Calculated properties

According to r²SCAN ΔSCF on r²SCAN+rVV10 geometries, a surface Ir atom (bonded to 9 Ir, and to 2 Si of the adsorbate; 1.3 Å below the adsorbate-free surface's top heavy atom) beside reacted Si2H6 (split into HOSi (with O from the slab, on Ir), 4 × H (on Ir) and SiH (on Ir and O)) on p(2×2)-O/Ir(111) (0.25 ML, fcc hollow) (areal coverage of 0.98 per square nanometer) (remark: its lab check passed, but had no case like this; other products may be lower) has an Ir 4f7/2 binding energy (referenced to the Fermi level, calibrated to one measured line) of 60.37 eV, an iridium 4f7/2 core-electron binding energy shift (ΔCEBE) from the same level in the substrate of -0.44 eV, an Ir 4f7/2 XPS shift due to initial-state effects, measured from the substrate's own peak of -0.44 eV and a core-hole screening contribution to the Ir 4f7/2 BE shift relative to the substrate signal of 0.00 eV.